First-principles data

| formula | space group | theory | formation energy per atom [eV per atom] |
|---|---|---|---|
| PmAlSi | I4_1md, No. 109 | r2SCAN meta-GGA | -0.74 |
| Ca6MnO7(OH) | I4mm | r2SCAN meta-GGA | -2.85 |
| delta-phase Lu4Hf3O12 | - | r2SCAN meta-GGA | -3.77 |
| Ca3SeO6 | R-3, No. 148 | r2SCAN meta-GGA | -2.35 |
| olivine-type Ca2GeO4 | - | r2SCAN+rVV10 | -2.85 |
| LaPd2Al2 | P4/nmm, No. 129 | r2SCAN meta-GGA | -0.89 |
| Ca2Ge3O8 | C2/m, No. 12 | HSE06 hybrid DFT | -2.23 |
| W2Al | P-3m1 | r2SCAN meta-GGA | -0.03 |